Compound  Symmetry  Case  Theory  Remark  Result
InGa2AlO6  R3  Ti substituting for In, 1 in 4  DFT (LDA)  -  maximum atom-resolved spin moment 0.749 Bohr magnetons
ordered AlAs0.5Sb0.5  R3m  -  PET-OMAD-S (machine-learned potential)  -  V/N 26 Å³/atom
Ag4WO4  I4/mmm  -  DFT (LDA)  without LO-TO splitting  highest Γ-point phonon frequency 782 cm-1
In3Ga2P2As3  R3m  -  DFT-PBEsol  -  B_0 62 GPa
Sn3S2Se4  R3  ultrathin sheet, 1L  PBE+D3(BJ)  -  directionally averaged hole effective mass (harmonic mean) 0.749 mₑ
ordered InSe0.5S0.5  P3m1  ultrathin sheet, 1L  PBE+D3(BJ)  -  average nearest-neighbour interatomic distance 2.599 Å; vertical distance between the top and bottom atoms 5.289 Å; lattice parameter a 3.948 Å
ordered Cd0.5Zn0.5S(11-20)  R3m  4.0 Å thin film  DFT-PBE  -  ionization potential (IP) 6.1 eV
ordered Si2.5Ge0.5N4  Pm  Ge_i^{0}, simulation box of 28 atoms  HSE06@PBE  -  calculated largest energy gap near the Fermi level 2.847 eV; calculated energy of the lowest unoccupied state relative to the highest occupied state 1.455 eV
Pt5S3Se7  P3m1  -  r2SCAN+rVV10  -  electronic density of states near the Fermi level (within about 0.4 eV) 0.240 states/eV per atom
ordered Mg0.25Zn0.75S0.5Se0.5(11-20)  P3m1  9.8 Å thin film  TPSS  doubtful: it includes the strain energy of another functional's geometry  surface energy per unit area 0.3 J/m^2
ZrN  Immm  Hf_Zr, doped with 6.25% hafnium and biaxially strained by +3% in the (110) plane  DFT-PBEsol  -  lattice parameter a 3.152 Å; lattice parameter b 3.315 Å; lattice constant c 4.689 Å; mean dopant–neighbour distance over the 6 closest atoms 2.273 Å; relative change in volume per atom -0.052 %
CaCu5-type Ni5Y  -  Sr_Y, 1/6 substitution  DFT-PBEsol  doubtful  total magnetic moment per cell 8.263 Bohr magnetons
TlPF6  R-3m  Pb_Tl, 1/4 substitution  HSE06@PBE  -  calculated largest energy gap near the Fermi level 5.271 eV; calculated energy of the lowest unoccupied state relative to the highest occupied state 1.107 eV; total magnetic moment per cell 1 Bohr magnetons; maximum atom-resolved spin moment 0.259 Bohr magnetons
GeSi2N4  P2_1/m  V_N^{0} (site 4 of 4), simulation box of 28 atoms  DFT-PBE  -  average outward relaxation of the first-neighbor shell around the defect -0.064 Å; largest displacement magnitude among host-lattice atoms 0.215 Å
SnSi5(11-20)  P3m1  8.0-Å-thick slab passivated with hydrogen  PW91  -  ionization potential (IP) 4.8 eV
ordered Mg0.4Hg0.2Zn0.4Te  R3m  -  PET-OMat-S (machine-learned potential)  -  V/N 33 Å³/atom